ScIn2AlGa2N6 (Cm) by SCAN => me* 0.18 m_0
HfSn3S4Se4, 2D form by DFT (LDA) => me* 0.36 m_0
rhombohedral MgZnGa3AlO8 (R3m, no. 160) by BLYP => me* 0.29 m_0
monoclinic MoSSe (C2/m, no. 12), 2D form, N = 2 layers by PBE+D3(BJ) (remark: doubtful) => me* 0.74 m_0
monoclinic GeSn3Si2N8 (Pm, no. 6) by GLLB-SC => me* 0.27 m_0
orthorhombic YInSc4Ga2N8 (C222, no. 21) by DFT-PBE => me* 0.25 m_0
2H-WSSe (P63mc), sheet, 1 layer by DFT (LDA) (remark: doubtful) => me* 0.64 m_0
tetragonal KAgIn2Se4 (I-4, no. 82) by DFT-r2SCAN => me* 0.15 m_0
BiSbS3, 2D form by DFT-PBE => me* 0.16 m_0
tetragonal Na2LaLuO4 (I-4m2, no. 119) by DFT-PBE => me* 0.41 m_0
tetragonal HfSnSi2O8 (I-4m2, no. 119) by DFT-PBE => me* 0.43 m_0
monoclinic MgZnSi2O6 (Cm, no. 8) by DFT (LDA) => me* 0.36 m_0
monoclinic Hf2SnSiO8 (Pm, no. 6) by DFT-PBE => me* 0.44 m_0
CdHg3I5Br3 (Pmm2) by PBE+D3(BJ) => me* 0.21 m_0
hexagonal LaYCl6 (P-6, no. 174) by DFT (LDA) (remark: doubtful) => me* 3.00 m_0
PbSnSTe (R3m) by GLLB-SC => me* 0.16 m_0
rhombohedral BiSbSeTe2 (R3m, no. 160) by GLLB-SC (remark: doubtful: the gap is so narrow that the bands may be inverted) => me* 0.16 m_0
monoclinic InGa5P3SbAs2 (Pm, no. 6) by DFT-PBEsol (remark: doubtful: the gap is so narrow that the bands may be inverted) => me* 0.04 m_0
tetragonal CdMgTe2 (P-4m2, no. 115) by RPBE => me* 0.13 m_0
MoSeTe (P63mc) by DFT (LDA) => me* 0.51 m_0
Janus SnSSe by PBE+D3(BJ) => me* 0.32 m_0
In4Te2SeS (Cm) by r2SCAN+D3(BJ) => me* 0.10 m_0
Ga2ScInO6 (R3) by revPBE => me* 0.31 m_0
rhombohedral MgCdZn3S5 (R3m, no. 160) by DFT-PBEsol => me* 0.17 m_0
monoclinic Al2Ga2NAs3 (C2, no. 5) by rev-vdW-DF2 => me* 0.06 m_0
orthorhombic In2TeS (Pmn21, no. 31) by LAK (remark: doubtful: the k-points may have missed a band edge, or a crossing of bands) => me* 0.28 m_0
Al4As3PO16 (I-4) by DFT-PBE => me* 0.64 m_0
monoclinic Na3BS3 (C2/c, no. 15) by DFT-r2SCAN => me* 1.60 m_0
orthorhombic PAsO4 (Pnma, no. 62), 2D form, N = 2 layers by r2SCAN+D3(BJ) (remark: doubtful) => me* 1.09 m_0
cubic Na2BiNbO6 (Fm-3m, no. 225) by DFT-r2SCAN => me* 0.27 m_0
Si3H (P-3m1), sheet, 1 layer by DFT (LDA) => me* 0.21 m_0
monoclinic HfGeZrTiO8 (P2, no. 3) by PBEsol+U (remark: doubtful) => me* 1.13 m_0